| formula | space group | case | functional | remark | result |
|---|---|---|---|---|---|
| Mo2C | P-31m | Cu substituting for Mo, 1 in 18 | r2SCAN-L | - | density of states within about 0.4 eV of the Fermi level 0.588 states/eV per atom |
| Ni2HfGe2 | P4/nmm | neutral nickel vacancy (V_Ni) (5-fold site), 40-atom supercell | LDA | - | density of states within about 0.4 eV of the Fermi level 0.513 states/eV per atom |
| Au3Cu | Pmmn | silver atom occupying a gold lattice site (Ag_Au) (site 2 of 2), sublattice concentration 1/24 | HSE06 | - | density of states within about 0.4 eV of the Fermi level 0.238 states/eV per atom |
| TaMoN | P4/nmm | arsenic atom occupying a nitrogen lattice site (As_N), 12.5% As doping | r2SCAN+SOC | - | density of states within about 0.4 eV of the Fermi level 0.249 states/eV per atom |
| Hf3Si | Pm-3n | tantalum atom occupying a hafnium lattice site (Ta_Hf), sublattice concentration 1/24 | r2SCAN+SOC | - | density of states within about 0.4 eV of the Fermi level 1.014 states/eV per atom |
| ZrMo2Se4Te2 | - | neutral molybdenum vacancy (V_Mo) (next to 5 Se and 1 Te) in a sheet, 27-atom supercell | r2SCAN | - | density of states within about 0.4 eV of the Fermi level 0.507 states/eV per atom |
| ferroferric oxide | Amm2 | aluminum atom occupying an iron lattice site (Al_Fe) (site 1 of 2), sublattice concentration 1/18 | r2SCAN+rVV10 | - | density of states within about 0.4 eV of the Fermi level 0.251 states/eV per atom; spin polarisation near the Fermi level -13.72 %; net spin moment of the cell 4.928 μB; largest spin moment on one atom 3.823 μB |
| Ba2GaBi5 | I4mm | antimony atom occupying a bismuth lattice site (Sb_Bi) (12-fold site), sublattice concentration 1/20 | r2SCAN | doubtful | density of states within about 0.4 eV of the Fermi level 0.432 states/eV per atom |
| PdNiAuIn | Pmmm | neutral gold vacancy (V_Au), 32-atom supercell | r2SCAN | - | density of states within about 0.4 eV of the Fermi level 0.489 states/eV per atom |
| Zr2ZnAl | I4/mmm | gallium atom occupying an aluminum lattice site (Ga_Al), sublattice concentration 1/8 | r2SCAN+rVV10 | - | density of states within about 0.4 eV of the Fermi level 0.681 states/eV per atom |
| CaFe2SiP | I4mm | - | r2SCAN+rVV10 | - | density of states within about 0.4 eV of the Fermi level 0.716 states/eV per atom |
| Pt5InBi | P4/mmm | neutral platinum vacancy (V_Pt) (12-fold site), 28-atom supercell | LDA | - | density of states within about 0.4 eV of the Fermi level 0.433 states/eV per atom |
| B2 ScAu | - | - | PBEsol | - | density of states within about 0.4 eV of the Fermi level 0.830 states/eV per atom |
| Mg2Sc2Ag3Zn | P-4m2 | cadmium atom occupying a magnesium lattice site (Cd_Mg), 12.5% Cd doping | HSE06 | - | density of states within about 0.4 eV of the Fermi level 0.481 states/eV per atom |
| NbW3 | Fm-3m | neutral niobium antisite on the tungsten site (Nb_W) (next to 4 Nb and 4 W), 32-atom supercell | HSE06 | - | density of states within about 0.4 eV of the Fermi level 0.352 states/eV per atom |
| Mg3Y3PtSi2 | P31m | arsenic atom occupying a silicon lattice site (As_Si), sublattice concentration 1/12 | PBEsol | - | density of states within about 0.4 eV of the Fermi level 0.386 states/eV per atom |